Formula & Space group & Case & Functional & Remark & Result \\
\hline
zinc-blende gallium monoarsenide & F-43m & Bi substituting for Ga (BiGa), total spin moment of 1 μB in the +1 charge state and 0 μB in the 0 charge state & DFT-HSE06 & such values missed their lab check & free-to-bound emission linewidth at 0 K (electron capture in charge state +1) 0.11 eV; emission FWHM at 0 K for hole capture in charge state 0 0.11 eV \\
hafnium zirconate & Pc & Cr substituting for Hf (CrHf), polar orthorhombic phase, Hf and Zr on alternating (001) planes, -2 charge state, spin S = 2, ≈C1 symmetry & r²SCAN on HSE06 geometries & - & total net spin on chromium atoms 3.68 electrons; total net spin on hafnium atoms 0.03 electrons; total net spin on oxygen atoms 0.23 electrons; total net spin on zirconium atoms 0.06 electrons \\
GaN(10-10) with 1 ML NH2 atop surface Ga and 1 ML H atop surface N (one per site) & - & band of the symmetric N-H stretch of weakly hydrogen-bonded NH2 bonded to Ga (2 modes per cell) at the reacting site before the step N-H* + SiMe3(NMe2) → N-SiMe3* + HNMe2, simulation cell of 1.0 nm² & rev-vdW-DF2 & - & average bond length for the stretching mode 1.029 angstrom \\
the aqueous cleavage of the Si-O bond of Si(CH3)2(OH)-OSiH3 (a cluster model of a low-k organosilicate) by water (helped by NH3) & - & 3 further explicit waters, etchant at 1 mol/L, associative path & LC-ωPBE-D3(BJ)/SMD//B3LYP-D4 & this method missed its lab check; in ωB97M-V/SMD it lies below a neighboring minimum, so is no barrier from that side & Gibbs free energy difference ΔG at 25 °C of transition state 1 (Si-O formation accompanied by H transfer) with respect to the sum of the isolated reactants 78.9 kJ/mol \\